First-principles data

NpKGeO5 (C2/c) / r²SCAN / effective mass of electrons along the crystallographic c axis: 4.6 m₀ / effective electron mass along a*: 18 m₀ / electron effective mass along b: 49 m₀
SrCu2Al9 (I41/amd) / r²SCAN / nearest-neighbour Cu–Al distance: 2.59 Å / nearest-neighbour Sr–Al distance: 3.37 Å
Er2HoNa3Te6 (C2/m) / r2SCAN+rVV10 / energy offset between the first and second valence bands: 0.00 eV
Pd2Mg5Sc4 (P2/m) / r²SCAN / ΔHf: -0.3 eV atom⁻¹
CuHf2Sb3 (P-4m2) / r²SCAN / electron occupation of the 5p subshell per antimony atom: 3.6 / EF-referenced center of mass of the occupied Sb 5p partial DOS: -2.96 eV
elpasolite-type GaNaK2F6 / r²SCAN / distance to the convex hull: 0.0 meV atom⁻¹ / E_coh: 4.18 eV atom⁻¹ / ρ_calc: 3.42 g/cm3
K2BC3N3 (Fdd2) / r²SCAN / electron occupation of the 3p subshell per potassium atom: 6.0 / centre of gravity of the occupied K 3p states with respect to the top of the valence band: -13.92 eV / electron occupation of the 2p subshell per boron atom: 2.7 / centre of gravity of the occupied B 2p states with respect to the top of the valence band: -5.33 eV / electron occupation of the 2p subshell per carbon atom: 2.3 / centre of gravity of the occupied C 2p states with respect to the top of the valence band: -5.24 eV
Rb2F13 (P-1) / r²SCAN / ΔHf: -0.8 eV atom⁻¹
Rh3Ru2Sr2B4 (Fmmm) / r²SCAN / ρλ along the worst axis: 23.8 ×10⁻¹⁶ Ω m²
Hf4ZrZn (P4/mmm) / r²SCAN / ε″ (interband, 0.5 eV): 60 / ε″ (interband, 0.75 eV): 47 / ε″ (interband, 1 eV): 34 / ε″ (interband, 1.25 eV): 28 / ε″ (interband, 1.5 eV): 24 / ε″ (interband, 2 eV): 18
In2IrSr6 (P2_1/c) / r²SCAN / average partial charge on strontium by Bader partitioning: 1.16 e / average partial charge on iridium by Bader partitioning: -2.31 e / average partial charge on indium by Bader partitioning: -2.33 e
RuTiSi (Ima2) / r²SCAN / Drude plasma energy ħΩ_p: 1.92 eV / root-mean-square Fermi velocity: 2.54 ×10⁵ m/s / ρλ: 36.5 ×10⁻¹⁶ Ω m² / smallest intraband plasma frequency: 1.32 eV / highest plasma frequency ωp in any direction: 2.71 eV / product of bulk resistivity and mean free path (ρ0λ) along the optimal axis: 20.4 ×10⁻¹⁶ Ω m²